Calculated properties

- amorphous In2O3, O atom (bonded to 3 In at 2.07 to 2.13 Å) (the higher in coupling of 2 such), quenched structure 2, no defects: HSE06 on r2SCAN geometries (remark: such values missed their lab check; a learned potential made the glass) ¹⁷O quadrupole coupling C_Q (eQV_zz/h) 6.06 MHz
- cation-anion co-doped m-ZrO2 (P21/c), Sc on 6.25% of cation sites, F on 3.12% of anion sites, 0 GPa, Zr30Sc2O62F2 quasirandom supercell, single configuration: r2SCAN+rVV10 crystal density 5.710 g cm⁻³, effective infrared-active mode frequency 350 cm-1